DFT results

## α-cristobalite SiO2(101) with 4.9 single silanols per nm², band of the bend of CH bonded to two C and Ru (mixed with the wag of CH2 bonded to two C; the 2nd highest in wavenumber of 8 such; one mode per cell) at the reacting site after the step Ru(chd)(CO)3 → Ru(chd)(CO)2* + CO (chd = 1,3-cyclohexadiene), 1.6 nm² cell
GGA-PBEsol results
remark: such values missed their lab check in r2SCAN+rVV10; the product may have lower forms
harmonic wavenumber: 1302 cm-1